a shorted capacitor of polar (Pca21) Hf0.5Zr0.5O2 (111) between Ru(0001) electrodes, 6 cation planes thick, ordered alloy, hcp Ru strained to fit the film, abrupt single-domain model, polarization counted from cubic fluorite, with La in place of all the outermost cations and 1/2 O removed for each outermost cation at its top interface; r2SCAN+rVV10 (remark: not checked against measurements); change in mean electron barrier of both interfaces on polarization reversal (P_up − P_down) -0.24 eV; energy difference between polarization states (up minus down) -0.19 J m⁻²; top-electrode voltage at which both polarization states are equally stable (to first order) 0.28 V